Computed values

Task: estimate the an optimally tuned hybrid (PBE-based) result for Al2 Cu1 Na1 Te4 [I-4, no. 82].
Answer: tuned short-range exact-exchange admixture 38.2 % and ⟨r²⟩ − ⟨r⟩² of the Wannier function used for tuning 2.96 Å²

Task: estimate the an optimally tuned hybrid (PBE-based) result for Ba2 O6 Pb1 Ti1 [Fm-3m, no. 225].
Answer: tuned short-range exact-exchange admixture 19.6 % and ⟨r²⟩ − ⟨r⟩² of the Wannier function used for tuning 1.40 Å²

Task: estimate the an optimally tuned hybrid (PBE-based) result for Be3SiAs2Te2 [P-4m2].
Answer: tuned short-range exact-exchange admixture 36.1 % and ⟨r²⟩ − ⟨r⟩² of the Wannier function used for tuning 2.99 Å²

Task: estimate the an optimally tuned hybrid (PBE-based) result for ordered Sc0.125Al0.875N [P3m1, no. 156].
Answer: tuned short-range exact-exchange admixture 25.7 % and ⟨r²⟩ − ⟨r⟩² of the Wannier function used for tuning 1.41 Å²

Task: estimate the an optimally tuned hybrid (PBE-based) result for Hf3 Ni3 Sc1 Te8 Tl1 [Cm, no. 8].
Answer: tuned short-range exact-exchange admixture 32.0 % and ⟨r²⟩ − ⟨r⟩² of the Wannier function used for tuning 3.17 Å²

Task: estimate the an optimally tuned hybrid (PBE-based) result for As4 Cs1 Cu1 Hg5 Se8 Te4 [I-4, no. 82].
Answer: tuned short-range exact-exchange admixture 25.2 % and ⟨r²⟩ − ⟨r⟩² of the Wannier function used for tuning 3.69 Å²

Q: What does an optimally tuned hybrid (PBE-based) give for Rb2Si4O9 [P-1]?
A: The tuned short-range exact-exchange admixture is 36.7 % and the ⟨r²⟩ − ⟨r⟩² of the Wannier function used for tuning is 2.12 Å².

Q: What does an optimally tuned hybrid (PBE-based) give for Na2 S4 Si1 Zn1 [Pc, no. 7]?
A: The tuned short-range exact-exchange admixture is 36.4 % and the ⟨r²⟩ − ⟨r⟩² of the Wannier function used for tuning is 1.91 Å².